According to transition-state theory with Eckart tunneling on ωB97M-V//ωB97X-D3(BJ), the gas-phase reaction MoO2Br2 + cyclo[CH2SiH2CH2SiH2] → MoO2(CH2SiH2CH2SiH2Br)Br (second reactant: a molecular model of a carbosilane ring of two Si; surface modeled: a low-k organosilicate) (remark: not checked against measurements) has a log10 of the per-collision reaction probability at 100 °C in the high-pressure limit of -23.0, a log10 of the per-collision reaction probability at 200 °C in the high-pressure limit of -19.4, a log10 of the per-collision reaction probability at 300 °C in the high-pressure limit of -17.1 and a log10 of the per-collision reaction probability at 400 °C in the high-pressure limit of -15.4.

According to transition-state theory on rev-vdW-DF2//r2SCAN+rVV10, the reaction HfCp(NMe2)3 → C11H22HfN3* + H* (by C-H scission; HfCp(NMe2)3 = (cyclopentadienyl)tris(dimethylamido)hafnium) at a full inhibitor layer of methanethiol (bound by MeSH → CH3S* + ½ H2; 8.1 per nm²), less one molecule per cell, on clean W(110) surface (10 Pa gas pressure, 1.48 nm² cell) (remark: not checked against measurements; an unconfirmed saddle; the reference layer relaxed to a lower form; with estimated vibrations) has a lg of the reactive collision probability at the surface at 250 °C of -27.4.

At the transition-state theory on rev-vdW-DF2//r2SCAN+rVV10 level, the reaction Mo(PhEt)2 → C16H19Mo* + H* (by C-H scission; Mo(PhEt)2 = bis(ethylbenzene)molybdenum) at a full inhibitor layer of pyridine (bound by pyridine → C5H4N* + ½ H2; 4.6 per nm²), less one molecule per cell, on bare Mo(110) (1.54 nm² cell, gas at 10 Pa) (remark: not checked against measurements; a spectator ligand has slipped on or left its metal; a structure isn't fully relaxed; with estimated vibrations) shows a lg of the reactive collision probability at the surface at 250 °C of -15.8.

According to transition-state theory on rev-vdW-DF2//r2SCAN+rVV10, the reaction [C4H9S]* + MoCl5 → Cl* + [C4H9S]MoCl4 at a full inhibitor layer of butanethiol (bound by BuSH → C4H9S* + ½ H2; 6.1 per nm²) on clean Cu(111) surface (10 Pa gas pressure, 1.48 nm² cell) (remark: not checked against measurements; a higher saddle may lie on the way; an inhibitor lifts off the surface, over an unknown barrier; from a constrained structure, not a true saddle; includes a rearrangement of the surface; the top may be a constrained point on the way into the layer; with estimated vibrations) has a lg of the reactive collision probability at the surface at 400 °C of -17.1.

According to transition-state theory with Eckart tunneling on ωB97M-V//ωB97X-D3(BJ), the gas-phase silylation Ir(EtCp)(cod) + SiH4 → Ir(SiH3)(cod) + EtCpH (EtCpH: 1-ethylcyclopentadiene, cod: 1,5-cyclooctadiene) (remark: not checked against measurements) has a log10 of the per-collision reaction probability at 100 °C in the high-pressure limit of -26.4, a log10 of the per-collision reaction probability at 200 °C in the high-pressure limit of -20.1, a log10 of the per-collision reaction probability at 300 °C in the high-pressure limit of -16.3 and a log10 of the per-collision reaction probability at 400 °C in the high-pressure limit of -14.3.

At the transition-state theory with Eckart tunneling on ωB97M-V//ωB97X-D3(BJ) level, the gas-phase reaction MoH2Cp2 + SiH3OSiOSiH3 → MoH(SiH(OSiH3)2)Cp2 (second reactant: a molecular model of a twofold Si, which is a silylene; surface modeled: silica) (remark: not checked against measurements) shows a log10 of the per-collision reaction probability at 100 °C in the high-pressure limit of -7.9, a log10 of the per-collision reaction probability at 200 °C in the high-pressure limit of -7.6, a log10 of the per-collision reaction probability at 300 °C in the high-pressure limit of -7.4 and a log10 of the per-collision reaction probability at 400 °C in the high-pressure limit of -7.2.

At the transition-state theory on optB88-vdW//r2SCAN+rVV10 level, the reaction O-H* + Hf(NEtMe)4 → O-Hf(NEtMe)3* + HNEtMe (Hf(NEtMe)4 = tetrakis(ethylmethylamido)hafnium) on amorphous MoO3 with 4.1 OH/nm² (model of the native oxide on Mo) (10 Pa gas pressure, 1.46 nm² cell) (remark: r2SCAN+rVV10 missed its lab check on sticking probabilities; an upper limit; no saddle was found; one patch of a glass that a learned potential made) shows a lg of the reactive collision probability at the surface at 250 °C of 0.0.

At the transition-state theory on ωB97M-V//r2SCAN+rVV10 level, the reaction O-H* + Hf(NEtMe)4 → O-Hf(NEtMe)3* + HNEtMe (Hf(NEtMe)4 = tetrakis(ethylmethylamido)hafnium) on β-Si3N4(0001) surface terminated with 6.0 OH nm⁻² and 6.0 NH nm⁻² (10 Pa gas pressure, 1.50 nm² cell) (remark: r2SCAN+rVV10 missed its lab check on sticking probabilities; an upper limit; no saddle was found; the slab has a lower form) shows a lg of the reactive collision probability at the surface at 250 °C of 0.0.

At the transition-state theory on rev-vdW-DF2//r2SCAN+rVV10 level, the reaction Hf(NO3)4 → HfN4O12* (with its ring open) at a full inhibitor layer of acetic acid (bound by AcOH → C2H3O2* + ½ H2; 7.6 per nm²) on clean Ru(0001) surface (10 Pa gas pressure, 1.57 nm² cell) (remark: not checked against measurements; an inhibitor lifts off the surface, over an unknown barrier; includes a rearrangement of the surface; the inhibitors move aside, over an unknown barrier; with estimated vibrations) shows a lg of the reactive collision probability at the surface at 250 °C of -4.3.

At the transition-state theory on r2SCAN+rVV10 level, the reaction [C2H3O2]* + Mo(C6H6)2 → [C2H3O2]Mo(C6H6)* + C6H6 at a full inhibitor layer of acetic acid (bound by AcOH + OH* → C2H3O2* + H2O; 5.4 per nm²), less one molecule per cell, on OH-terminated amorphous Al2O3 (7.2 OH nm⁻²) (10 Pa gas pressure, 1.11 nm² cell) (remark: not checked against measurements; a lower path may exist; a structure isn't fully relaxed; from a constrained structure, not a true saddle; one patch of a glass that a learned potential made; the constraint may raise the top; the reference layer relaxed to a lower form; the slab has a lower form; the true top may be higher; with estimated vibrations) shows a lg of the reactive collision probability at the surface at 250 °C of -22.3.

At the transition-state theory with Eckart tunneling on ωB97M-V//ωB97X-D3(BJ) level, the gas-phase silylation reaction NbCl5 + SiH4 → Nb(SiH3)Cl4 + HCl (remark: not checked against measurements) shows a log10 of the per-collision reaction probability at 100 °C in the high-pressure limit of -21.4, a log10 of the per-collision reaction probability at 200 °C in the high-pressure limit of -17.6, a log10 of the per-collision reaction probability at 300 °C in the high-pressure limit of -15.1 and a log10 of the per-collision reaction probability at 400 °C in the high-pressure limit of -13.3.

At the transition-state theory with Eckart tunneling on ωB97M-V//ωB97X-D3(BJ) (ωB97X-V for some structures) level, the gas-phase reaction MoOF4 + HOSiH2OSiH2OH → Mo(OSiH2OSiH2OH)(OH)F4 (second reactant: a molecular model of a pair of neighbouring silanols; surface modeled: silica) (remark: not checked against measurements; a proton relay through the neighboring OH wasn't searched, and can be far lower) shows a log10 of the per-collision reaction probability at 100 °C in the high-pressure limit of -17.6, a log10 of the per-collision reaction probability at 200 °C in the high-pressure limit of -15.3, a log10 of the per-collision reaction probability at 300 °C in the high-pressure limit of -13.7 and a log10 of the per-collision reaction probability at 400 °C in the high-pressure limit of -12.6.

According to transition-state theory with Eckart tunneling on ωB97M-V//ωB97X-D3(BJ), the vapor-phase oxidative addition (OA) step Co(CO)3 + NH3 → CoH(NH2)(CO)3 (remark: this method missed its lab check on rates; may be far slower at low pressure) has a log10 of the per-collision reaction probability at 100 °C in the high-pressure limit of -16.6, a log10 of the per-collision reaction probability at 200 °C in the high-pressure limit of -13.9, a log10 of the per-collision reaction probability at 300 °C in the high-pressure limit of -12.1 and a log10 of the per-collision reaction probability at 400 °C in the high-pressure limit of -10.8.

At the transition-state theory with Eckart tunneling on ωB97M-V//ωB97X-D3(BJ) level, the gas-phase ligand exchange MoH2Cp2 + SiH2Cl2 → MoHCp2Cl + SiH3Cl (remark: not checked against measurements) shows a log10 of the per-collision reaction probability at 100 °C in the high-pressure limit of -23.4, a log10 of the per-collision reaction probability at 200 °C in the high-pressure limit of -19.6, a log10 of the per-collision reaction probability at 300 °C in the high-pressure limit of -17.0 and a log10 of the per-collision reaction probability at 400 °C in the high-pressure limit of -15.2.

According to transition-state theory with Eckart tunneling on ωB97M-V//ωB97X-D3(BJ), the gas-phase ligand exchange Rh(cod)Cp + AlCl3 → Rh(cod)Cl + AlCpCl2 (cod: 1,5-cyclooctadiene) (remark: not checked against measurements; in ωB97M-V at 300 °C it's limited by the products' separation, so only an upper bound; overstated, as the saddle lies below the reactants) has a log10 of the per-collision reaction probability at 100 °C in the high-pressure limit of -16.7, a log10 of the per-collision reaction probability at 200 °C in the high-pressure limit of -12.8, a log10 of the per-collision reaction probability at 300 °C in the high-pressure limit of -10.3 and a log10 of the per-collision reaction probability at 400 °C in the high-pressure limit of -8.5.

At the transition-state theory on rev-vdW-DF2//r2SCAN+rVV10 level, the reaction O-H* + MoOF4 → O-MoOF3* + HF on OH-terminated amorphous HfO2 (6.7 OH nm⁻²) (10 Pa gas pressure, 1.19 nm² cell) (remark: this method missed its lab check on sticking probabilities; one patch of a glass that a learned potential made; the products lie above the transition state; the saddle covers only part of the step) shows a lg of the reactive collision probability at the surface at 250 °C of 0.0.

According to transition-state theory on rev-vdW-DF2//r2SCAN+rVV10, the reaction [C4H9S]* + Mo(cht)(CO)3 → [C4H9S]Mo(cht)(CO)2* + CO (Mo(cht)(CO)3 = tricarbonyl(cycloheptatriene)molybdenum) at a full inhibitor layer of butanethiol (bound by BuSH → C4H9S* + ½ H2; 5.6 per nm²) on bare TiN(100) slab (10 Pa gas pressure, 1.78 nm² cell) (remark: not checked against measurements; from a constrained structure, not a true saddle; the reference layer relaxed to a lower form; with estimated vibrations) has a lg of the reactive collision probability at the surface at 250 °C of -58.1.

According to transition-state theory on ωB97M-V//r2SCAN+rVV10, the reaction O-H* + Hf(NMe2)4 → O-Hf(NMe2)3* + HNMe2 (with further changes of bonds; Hf(NMe2)4 = tetrakis(dimethylamido)hafnium) on amorphous Si2N2O surface model with NH2, OH and NH groups at respective areal densities of 1.7, 3.4 and 3.4 nm⁻² (10 Pa gas pressure, 1.18 nm² cell) (remark: r2SCAN+rVV10 missed its lab check on sticking probabilities; its edge-sharing tetrahedra may be unusually reactive; one patch of a glass that a learned potential made; the slab has a lower form; with estimated vibrations) has a lg of the reactive collision probability at the surface at 250 °C of 0.0.

At the transition-state theory with Eckart tunneling on ωB97M-V//ωB97X-D3(BJ) level, the gas-phase reaction MoO2Br2 + Si(NH2)(OSiH3)3 → MoO(NHSi(OSiH3)3)(OH)Br2 (second reactant: a molecular model of an amino group on oxide; surface modeled: silicon oxynitride) (remark: not checked against measurements; another of the model's groups binds in the highest saddle, which may lie too low) shows a log10 of the per-collision reaction probability at 100 °C in the high-pressure limit of -19.9, a log10 of the per-collision reaction probability at 200 °C in the high-pressure limit of -17.6, a log10 of the per-collision reaction probability at 300 °C in the high-pressure limit of -16.0 and a log10 of the per-collision reaction probability at 400 °C in the high-pressure limit of -14.8.

At the transition-state theory with Eckart tunneling on ωB97M-V//ωB97X-D3(BJ) level, the gas-phase reaction MoOF4 + SiH(OSiH3)3 → Mo(Si(OSiH3)3)(OH)F4 (second reactant: a molecular model of a hydride; surface modeled: silica) (remark: not checked against measurements) shows a log10 of the per-collision reaction probability at 100 °C in the high-pressure limit of -35.3, a log10 of the per-collision reaction probability at 200 °C in the high-pressure limit of -29.2, a log10 of the per-collision reaction probability at 300 °C in the high-pressure limit of -25.1 and a log10 of the per-collision reaction probability at 400 °C in the high-pressure limit of -22.1.

According to transition-state theory with Eckart tunneling on ωB97M-V//ωB97X-D3(BJ), the gas-phase ligand-exchange reaction MoO2Cl2 + SiH2I2 → MoO2ClI + SiH2ClI (remark: not checked against measurements) has a log10 of the per-collision reaction probability at 100 °C in the high-pressure limit of -19.2, a log10 of the per-collision reaction probability at 200 °C in the high-pressure limit of -16.4, a log10 of the per-collision reaction probability at 300 °C in the high-pressure limit of -14.5 and a log10 of the per-collision reaction probability at 400 °C in the high-pressure limit of -13.2.

According to transition-state theory with Eckart tunneling on ωB97M-V//ωB97X-D3(BJ), the gas-phase reaction Si(CH3)2(N(CH3)2)2 + SiF(OH)(OSiH3)2 → Si(CH3)2(N(CH3)2)(OSiF(OSiH3)2) + HN(CH3)2 (second reactant: a molecular model of a silanol beside a fluoride; surface modeled: silica) (remark: not checked against measurements; part of the path wasn't followed, so the barrier may be higher) has a log10 of the per-collision reaction probability at 100 °C in the high-pressure limit of -11.5, a log10 of the per-collision reaction probability at 200 °C in the high-pressure limit of -11.0, a log10 of the per-collision reaction probability at 300 °C in the high-pressure limit of -10.6 and a log10 of the per-collision reaction probability at 400 °C in the high-pressure limit of -10.3.

At the transition-state theory with Eckart tunneling on ωB97M-V//ωB97X-D3(BJ) level, the gas-phase silylation Ti(N(CH3)2)2Cl2 + SiH4 → Ti(N(CH3)2)2(SiH3)Cl + HCl (remark: not checked against measurements) shows a log10 of the per-collision reaction probability at 100 °C in the high-pressure limit of -32.3, a log10 of the per-collision reaction probability at 200 °C in the high-pressure limit of -26.4, a log10 of the per-collision reaction probability at 300 °C in the high-pressure limit of -22.5 and a log10 of the per-collision reaction probability at 400 °C in the high-pressure limit of -19.7.

At the transition-state theory with Eckart tunneling on ωB97M-V//ωB97X-D3(BJ) level, the gas-phase addition pathway from MoOCl4 + N2H4 to Mo(NH2NH)(OH)Cl4 (remark: not checked against measurements; may be far slower at low pressure) shows a log10 of the per-collision reaction probability at 100 °C in the high-pressure limit of -11.5, a log10 of the per-collision reaction probability at 200 °C in the high-pressure limit of -10.5, a log10 of the per-collision reaction probability at 300 °C in the high-pressure limit of -9.8 and a log10 of the per-collision reaction probability at 400 °C in the high-pressure limit of -9.2.

According to transition-state theory with Eckart tunneling on ωB97M-V//ωB97X-D3(BJ), the gas-phase reaction MoOCl4 + HOSiH2OSiH2OH → MoO(OSiH2OSiH2OH)Cl3 + HCl (path: proton relay through the neighboring OH; second reactant: a molecular model of a pair of neighbouring silanols; surface modeled: silica) (remark: not checked against measurements; the direct proton transfer may be lower) has a log10 of the per-collision reaction probability at 100 °C in the high-pressure limit of -7.9, a log10 of the per-collision reaction probability at 200 °C in the high-pressure limit of -7.9, a log10 of the per-collision reaction probability at 300 °C in the high-pressure limit of -7.8 and a log10 of the per-collision reaction probability at 400 °C in the high-pressure limit of -7.7.

At the transition-state theory with Eckart tunneling on ωB97M-V//ωB97X-D3(BJ) level, the gas-phase reaction MoCp2 + Si(NH2)4 → MoH(NHSi(NH2)3)Cp2 (second reactant: a molecular model of an amino group; surface modeled: silicon nitride) (remark: not checked against measurements; needs a change of spin, so may be far slower) shows a log10 of the fraction of collisions leading to reaction at 100 °C (singlet path, high-pressure limit) of -15.4, a log10 of the fraction of collisions leading to reaction at 200 °C (singlet path, high-pressure limit) of -13.6, a log10 of the fraction of collisions leading to reaction at 300 °C (singlet path, high-pressure limit) of -12.4 and a log10 of the fraction of collisions leading to reaction at 400 °C (singlet path, high-pressure limit) of -11.5.

According to transition-state theory with Eckart tunneling on ωB97M-V//ωB97X-D3(BJ), the gas-phase protolysis Ir(C2H4)2Cp + HCOOH → Ir(C2H4)2(HCOO) + CpH (remark: this method missed its lab check on rates) has a log10 of the per-collision reaction probability at 100 °C in the high-pressure limit of -22.9, a log10 of the per-collision reaction probability at 200 °C in the high-pressure limit of -19.4, a log10 of the per-collision reaction probability at 300 °C in the high-pressure limit of -17.1 and a log10 of the per-collision reaction probability at 400 °C in the high-pressure limit of -15.4.

At the transition-state theory with Eckart tunneling on ωB97M-V//ωB97X-D3(BJ) level, the gas-phase oxidative addition Ir(MeCp) + CH3OH → IrH(CH3O)(MeCp) (remark: this method missed its lab check on rates; needs a change of spin, so may be far slower; overstated, as the saddle lies below the reactants; may be far slower at low pressure; strong spin-orbit coupling is left out) shows a log10 of the fraction of collisions leading to reaction at 100 °C (singlet path, high-pressure limit) of 0.0, a log10 of the fraction of collisions leading to reaction at 200 °C (singlet path, high-pressure limit) of -0.2, a log10 of the fraction of collisions leading to reaction at 300 °C (singlet path, high-pressure limit) of -0.8 and a log10 of the fraction of collisions leading to reaction at 400 °C (singlet path, high-pressure limit) of -1.5.

At the transition-state theory with Eckart tunneling on ωB97M-V//ωB97X-D3(BJ) level, the gas-phase addition pathway from MoOCl3 + H2 to MoH(OH)Cl3 (remark: not checked against measurements; may be far slower at low pressure) shows a log10 of the per-collision reaction probability at 100 °C in the high-pressure limit of -26.0, a log10 of the per-collision reaction probability at 200 °C in the high-pressure limit of -21.5, a log10 of the per-collision reaction probability at 300 °C in the high-pressure limit of -18.5 and a log10 of the per-collision reaction probability at 400 °C in the high-pressure limit of -16.4.

According to transition-state theory with Eckart tunneling on ωB97M-V//ωB97X-D3(BJ), the gas-phase reaction H2O + SiH(NH2)3 → H2 + Si(OH)(NH2)3 (second reactant: a molecular model of a hydride on nitride; surface modeled: silicon nitride) (remark: not checked against measurements) has a log10 of the per-collision reaction probability at 100 °C in the high-pressure limit of -21.4, a log10 of the per-collision reaction probability at 200 °C in the high-pressure limit of -18.0, a log10 of the per-collision reaction probability at 300 °C in the high-pressure limit of -15.7 and a log10 of the per-collision reaction probability at 400 °C in the high-pressure limit of -14.1.

According to transition-state theory with Eckart tunneling on ωB97M-V//ωB97X-D3(BJ), the gas-phase reaction Mo(CO)5 + Si(NH2)4 → MoH(NHSi(NH2)3)(CO)5 (second reactant: a molecular model of an amino group; surface modeled: silicon nitride) (remark: not checked against measurements; the pair has a much lower bound form, so the molecule may stay on the site instead) has a log10 of the per-collision reaction probability at 100 °C in the high-pressure limit of -17.6, a log10 of the per-collision reaction probability at 200 °C in the high-pressure limit of -15.1, a log10 of the per-collision reaction probability at 300 °C in the high-pressure limit of -13.4 and a log10 of the per-collision reaction probability at 400 °C in the high-pressure limit of -12.1.

According to transition-state theory on rev-vdW-DF2//r2SCAN+rVV10, the reaction O-H* + Hf(NO3)4 → O-Hf(NO3)3* + HNO3 on amorphous WO3 with 4.1 OH per nm² (a model of tungsten's native oxide) (1.46 nm² cell, gas at 10 Pa) (remark: this method missed its lab check on sticking probabilities; a higher saddle may lie on the way; an upper limit; no saddle was found; one patch of a glass that a learned potential made; the path is probably at a poor site) has a lg of the reactive collision probability at the surface at 250 °C of 0.0.